[PBE] In5GaP6 (P3m1): bulk modulus = 61 GPa
[PBEsol] WMo2 (Fmmm), (001) surface, 20.0 Å film: mean nearest-neighbor separation = 2.684 Å, film thickness t from the outermost nuclear positions = 17.59 Å, separation of the closest pair of atoms = 2.648 Å
[PBE+D3(BJ)] Cl2 In1 Y1 (R3m), 2D sheet, 3 ML: density of states N(E) averaged over approximately E_F ± 0.2 eV = 1.009 states/eV per atom
[r2SCAN] luzonite AlGa3As4 (P-43m) (remark: doubtful: it includes the strain energy of another functional's geometry): excess enthalpy over a mechanical mixture of F-43m GaAs and F-43m AlAs = 2.630 meV atom⁻¹